First-principles data

Calculations on an O atom (bonded to 2 Ga and 1 Zn; 2.84 Å from the defect) at an O vacancy holding two H (charge +2; as one H on metal and a hydroxyl; the missing O was bonded to 1 In, 1 Ga and 1 Zn; nearest metals Ga at 2.1 Å, Zn at 2.2 Å, In at 2.7 Å, Ga at 2.8 Å and Zn at 3.1 Å) in In-Ga-Zn oxide (amorphous, 1:4:1 metal atomic ratio) with HSE06 on r²SCAN geometries (remark: such values missed their lab check; a learned potential made the glass) yield an oxygen-17 quadrupolar coupling C_Q of 6.02 MHz. With HSE06-D3(BJ)//r²SCAN+rVV10 with a ωB97M-V cluster correction, we obtain for the etch step I2(g) → I (on its neighbour I) + I (on the site's own Ge), with the surface's Ge-I parted (the first reaction of I2 near the Ge-Ge back bond of (*Ge)GeI3; once the site has reacted with 2 HI) on Ge(111) capped by a monolayer of H, one on each topmost Ge (1.25 nm² supercell) (remark: not checked against measurements) an E_ads before reaction (negative = bound) of -0.62 eV. With RPBE on r²SCAN geometries, we obtain for an Ta atom inserted into amorphous ZrB2 (relaxation started from the biggest holes in the network, averaged over sites) (remark: the same calculation in r2SCAN missed its lab check; a learned potential made the glass; other atoms move most in some hops; single hops understate the barrier to diffusion) a lowest barrier for a single hop of 2.55 eV and a solution energy at the saddle point of the lowest-barrier hop, relative to bulk Ta of 2.93 eV. Calculations on Ru on Si's site in 4H-SiC (P63mc) (4H polytype, hexagonal (h) Si site, charge +1, 1 unpaired electron, no free-carrier scattering, 1e20 defects/cm³) with PBEsol (partly with r²SCAN force constants) + T-matrix and Boltzmann transport (remark: the same calculation in r2SCAN missed its lab check on dopants that give free carriers; the defect's scattering is probably a little low; leaves out scattering by the defect's spin or reorientation; rough, as its electronic state depends on the k-points; the force constants are rough; sensitive to a small gap between the defect's levels) yield an average defect scattering rate of 2 THz phonons from the force-constant difference alone of 0.12 ns⁻¹, an average defect scattering rate of 3 THz phonons from the force-constant difference alone of 0.61 ns⁻¹, an average defect scattering rate of 4 THz phonons from the force-constant difference alone of 2.1 ns⁻¹, an average defect scattering rate of 6 THz phonons from the force-constant difference alone of 37 ns⁻¹, an average defect scattering rate of 8 THz phonons from the force-constant difference alone of 92 ns⁻¹ and an average defect scattering rate of 12 THz phonons from the force-constant difference alone of 67 ns⁻¹. Calculations on the gas-phase dissociative electron attachment e⁻ + ZrPh(OMe)3 → ZrPh(OMe)2⁻ + OCH3 with ωB97M-V//ωB97X-D3(BJ) (remark: not checked against measurements; a ground state's spin is unsure) yield a 0 K thermochemical limit for the reaction of 4.62 eV. With r²SCAN+rVV10//rev-vdW-DF2, we obtain for the reaction AlHF2* → AlHF* + F* on Al-terminated NiAl(100) (remark: the same calculation in rev-vdW-DF2 missed its lab check) an E_a from the adsorbed reactant of 0.58 eV and a transition-state energy relative to the gas-phase reactant of -2.31 eV. Calculations on the F_O–Ti_Hf complex in hafnia (Pca2_1) (charge -1, spin 1, on the O site with 3 Hf at a mean 2.10 Å, about C1 symmetry, nucleus: Hf with 7 O at 2.06 to 2.29 Å, 3.48 Å from the atom with the most spin) with HSE (remark: the electron may be partly the host's own) yield a local spin population from Voronoi analysis of 0.004 electrons and a d contribution to the site's PAW-sphere spin magnetisation of 0.003 electrons. Calculations on H interstitial in an amorphous In-La mixed oxide (In:La = 5:1 by moles of metal) (site-averaged) with HSE06 + transition-state theory with r²SCAN prefactors (remark: a learned potential made the glass; not checked against measurements; a larger cell would probably lower r2SCAN's barrier at some sites) yield a lg(k/s⁻¹) at 100 °C of the lowest-barrier reaction turning metal-bound H into hydroxyl, q = -1 of -0.7, a lg(k/s⁻¹) at 250 °C of the lowest-barrier reaction turning metal-bound H into hydroxyl, q = -1 of 3.2 and a lg(k/s⁻¹) at 400 °C of the lowest-barrier reaction turning metal-bound H into hydroxyl, q = -1 of 5.4. With B3LYP-D4/C-PCM with no outer waters, we obtain for [Ce(C2H5NO2)2(OH)2(H2O)4]2+ (solvent: water) (dodecahedral, singlet, ligand bound by 2 carboxyl O, protonated at amine N ×2; ligand, in any protonation state: glycinate) a harmonic frequency of the highest-energy normal mode of 3824 cm-1. With r²SCAN with HSE06 band edges, we obtain for the point defect Mo_i in ordered In0.5Al0.5P (P-4m2) (best-case growth conditions for incorporation, μ_Mo = -0.66 eV with the elemental standard state as zero) (remark: a lower state may be missing; an unsure finite-size correction; not checked against measurements) an E_f(q = +3, E_F = E_VBM) of 2.25 eV. With rev-vdW-DF2, we obtain for an ordered monolayer of the carboxylic acid C13H23F3O2 (R-COOH → RCOO* + H*, R = 12,12,12-trifluorododecyl, H* on a surface anion) on pristine (110) surface of rutile TiO2 (surface density 3.49 molecules per nm², 2 in each cell) (remark: sensitive to the slab's thickness) a n(gauche) for the tail bonds of 0 per cell, an average number of bonds formed with the substrate of 1.5 per molecule and an average length of the bonds between the molecule's oxygen and surface titanium of 2.06 angstrom. With r²SCAN-D4/SMD//B3LYP-D4, we obtain for the aqueous cleavage of the Si-F bond of Si(OH)3-F by water (4 further explicit waters, in pure water, associative path) (remark: this method missed its lab check; the change with temperature is unreliable) a per-bond log10 TST rate (rate in s⁻¹) in water alone at T = 80 °C of 2.1 and a per-bond log10 TST rate (rate in s⁻¹) in water alone at T = 160 °C of 2.1. With rev-vdW-DF2, we obtain for C diffusion along the coincidence interface of Ir(111) with two sheets of graphene (cell matching 13:16, misorientation 13.9°, strain on graphene -0.5%/-0.5%) (remark: the same calculation in r2SCAN missed its lab check; an idealized interface) a substitutional C energy relative to the most stable C site there of 1.92 eV and an energy of interstitial C above the most favourable C configuration there of 0.00 eV. Calculations on the etch step *GaCl2 + Cl2(g) → *GaCl2-Cl + Cl (on 1 P), where Cl is shared with Ga (Cl2 splitting its Cl-Cl bond; once the site has reacted with 2 Cl2) on unpassivated GaP(110) surface (cell area 1.25 nm²) with HSE06-D3(BJ)//r²SCAN+rVV10 (remark: its k-points omit Γ, so the gap may be too wide; the molecule first splits at other atoms; the saddle covers only a later part of the step) yield a calculated energy gap E_g of the thin slab with its surface states at the transition state of 2.34 eV. With ωB97M-V/SMD//B3LYP-D4, we obtain for the breaking of the In-O bond in a cluster model of In2O3, InF2(H2O)-OIn(OH)2(H2O), on reaction with OH⁻ in the aqueous phase (1 M etchant, +3 explicit H2O, hydrolytic cleavage) (remark: this method missed its lab check; includes the metal's uptake of water; the metal may hold too few waters; forms with a further bridge, which can be much lower, were left out) a Gibbs free energy of activation for In–O bond cleavage at 25 °C relative to the separated reactants of -65.7 kJ/mol and a ΔG of the product complex vs. separated reactants (25 °C) of -71.2 kJ/mol. Calculations on a Zn atom (bonded to 4 O; 2.67 Å from the defect) at an O vacancy with one H 2.1 Å away (charge -1; as H on metal; the missing O was bonded to 1 In, 1 Ga and 1 Zn; the metals nearest to the vacant site are Zn at 1.5 Å, Ga at 1.6 Å, In at 2.4 Å, Ga at 3.1 Å and Zn at 3.3 Å) in In-Ga-Zn oxide (amorphous, 1:3:2 metal atomic ratio) with r²SCAN (remark: such values missed their lab check; a learned potential made the glass; the structure isn't a minimum in HSE06; metals trap two of the electrons, and in HSE06 such forms are almost never as stable as charge +1) yield a nuclear quadrupole coupling constant C_Q of ⁶⁷Zn of -12.0 MHz and an electric field gradient asymmetry parameter of 0.60. With rev-vdW-DF2, we obtain for MoCl5* + SiI3* → MoCl4* + SiClI3* on Mo5Si3(110) (Si termination) (remark: this method missed its lab check; the saddle has no imaginary mode on a rigid slab; further bonds break past the saddle) a reaction barrier referenced to the separately adsorbed reactants of 0.96 eV. Calculations on Mg on Al's site next to Si on Al's site in θ-Al2O3 (C2/m) (charge -1, spin 1/2, on the Al site with 4 O at a mean 1.77 Å and the Al site with 6 O at a mean 1.93 Å, about C1 symmetry, nucleus: Si with 4 O at 1.68 to 1.77 Å, part of the defect and with the most spin) with r²SCAN on HSE06 geometries (remark: this charge is never the stable one) yield a local spin population from Voronoi analysis of 0.376 electrons. Calculations on the Y_Zr–H_i complex in ordered Hf0.5Zr0.5O2 (Pc) (polar orthorhombic phase, Hf and Zr in alternate (001) planes, charge -1, spin 1/2, about C1 symmetry, nucleus: O with 2 Hf at 2.13 to 2.28 Å and 2 Zr at 2.14 to 2.21 Å, 2.21 Å from the atom with the most spin) with DD-PBE0 on HSE06 geometries (remark: this charge is never the stable one) yield a ¹⁷O A_iso of -10.8 MHz, an axial component of the ¹⁷O hyperfine tensor, (A∥ − A_iso)/2 of -6.15 MHz and a local spin population from Voronoi analysis of 0.053 electrons. Calculations on an O atom (bonded to 4 Zn; 2.62 Å from the defect) at interstitial H (charge -1; as H on metal; nearest metals Zn at 1.6 Å, Zn at 1.6 Å, Zn at 2.6 Å, Zn at 2.7 Å and Zn at 2.9 Å) in amorphous oxide of In and Zn in the atomic ratio 1:5 with r²SCAN (remark: such values missed their lab check; a learned potential made the glass; the structure isn't a minimum in HSE06; usually not the lowest form at this charge; includes a lasting rearrangement of the glass) yield an oxygen-17 quadrupolar coupling C_Q of 2.62 MHz and an electric field gradient asymmetry parameter of 0.49. With r²SCAN with a full core hole, we obtain for an O atom (neighbours Ga at 1.94 Å (which has 4 O), In at 2.22 Å (5 O), In at 2.22 Å (5 O), In at 2.30 Å (6 O); 1.67 Å from the defect) at an O vacancy (charge +2; the missing O was bonded to 2 In, 1 Ga and 1 Zn; nearest metals In at 2.0 Å, Ga at 2.1 Å, In at 2.6 Å, Zn at 2.8 Å and Zn at 3.2 Å) in In-Ga-Zn oxide (amorphous, 3:1:2 metal atomic ratio) (convolved with a 1 eV broadening function, energies calibrated on the observed peak of ZnO) (remark: not checked against measurements; a learned potential made the glass; includes a lasting rearrangement of the glass) a σ_peak (O K-edge absorption, 1st of 2 peaks) of 1.23 Mb and an O K-edge absorption cross section at the 2nd of 2 peaks of 0.70 Mb. With RPBE on PBEsol geometries, we obtain for Ti_W at a ⟨100⟩-type edge dislocation in tungsten (Im-3m) (dislocation with b = ⟨100⟩ lying along ⟨011⟩ in the (011) slip plane, defect–image distance 8.9 Å along the line) (remark: the same calculation in r2SCAN missed its lab check) a defect–dislocation binding energy, positive for attraction of 0.25 eV. With HSE, we obtain for an O vacancy near the interface of amorphous Al2O3 on ZnO(11-20) (0.5 Å into the amorphous Al2O3 from interface 1) (remark: one site in one model; shallow levels aren't counted; a lower structure may be missing) a defect charge q stable over the whole ZnO bandgap of 2 e. Calculations on SiHI2 adsorbed at Co/Si-terminated CoSi(100) with 0.6 nm⁻² of pre-adsorbed iPr-dad (1.56 nm² cell, iPr-dad: 1,4-diisopropyl-1,4-diazabutadiene) with RPBE//rev-vdW-DF2 (remark: the same calculation in rev-vdW-DF2 missed its lab check on clean surfaces; an adsorbed state may be short-lived) yield an E_form (ref. HI(g), SiH4(g), H2(g)) of -2.27 eV.